Simulation summary

When a (110) slab of Zn<sub>2</sub>PdNb (thickness ≈ 8 Å, indices referred to the ordered cell, W substituted for the outermost Nb) is calculated with r2SCAN, the near-Fermi-level density of states (DOS, window half-width ≈ 0.2 eV) is 0.477 states/eV per atom.

When Ga substituting for Cd (next to 3 S and 1 Te) in Mg3Cd3STe5 [P3m1] (1 in 12) is calculated with PBEsol (remark: doubtful: the moment doesn't fit the electron count, so bands are partly filled on this k-mesh), the calculated HOMO-LUMO gap is 0.000 eV.

When Ba<sub>4</sub>SbTe<sub>2</sub>Cl [I4/mmm, No. 139] is calculated with PBEsol, the single-crystal elastic constant C13 is 8.15 GPa, the single-crystal elastic constant C33 is 60.63 GPa, the single-crystal elastic constant C44 is 10.32 GPa, the VRH Poisson's ratio is 0.259, the longitudinal acoustic velocity (polycrystalline average) is 3.212 km s⁻¹ and the transverse elastic wave velocity in the polycrystal is 1.832 km s⁻¹.

We ran SevenNet-0 (machine-learned potential) on Al at the Pt position in Pt<sub>2</sub>YCa [Fm-3m, No. 225] (1/16 substitution) and found that its substitutional energy is 1.11 eV.

We ran HSE06 on a neutral P monovacancy (site 3 of 4) in ordered In<sub>0.25</sub>Al<sub>0.75</sub>P [Pc, No. 7] (32-atom host supercell) and found that its average displacement of first-nearest-neighbor atoms away from the defect site is -0.127 Å and its maximum atomic displacement in the host lattice is 0.712 Å.

We ran HSE06 on Ti3Nb3Ta2C6 [Pm] and found that its volume per atom is 11.9 Å³/atom.

When a (001)-oriented surface of Cu2LiKCl4 [I222, No. 23] (8.0 Å thick) is calculated with HISS, the ionization potential (IP) is 6.98 eV.

We ran MS1 on Fe<sub>2</sub>SN<sub>3</sub> [Pm, No. 6] and found that its calculated band-gap energy is 0.00 eV.